crystal, system, functional, remark, C 1s core-level shift relative to C bonded to 3 H and N in gas-phase SiH(NMe2)3 [eV]
OH-terminated α-cristobalite SiO2(101) bearing 4.9 single Si–OH groups per square nanometer, "C atom (in C4H12N2Si; bonded to 3 H and N; one of 4 alike) of the adsorbed product of the step O-SiH(NMe2)2* + H → O-Si(NMe2)2* + H2 (earlier: SiH(NMe2)3 binds at O-H and loses NMe2 as HNMe2), coverage 0.61 per nm²", PBEsol ΔSCF on r²SCAN+rVV10 geometries, not checked against measurements; the product may have lower forms, -0.03